Simulation summary

We ran r2SCAN meta-GGA on Ra3FeO5 (Ibam) (metal: Li, role: cathode) and found that its mean discharge potential against lithium with a lower cut-off of 1.5 V is 1.61 V, its lithium storage capacity with a lower cutoff voltage of 1.5 V is 33 mAh/g and its volumetric change when discharged against lithium to a 1.5 V cut-off is 4 %.